Simulation summary

crystal, method, remark, relative energy vs. the Cmce polymorph [meV/atom]
bismuth-V, DFT-LDA, doubtful, 50.01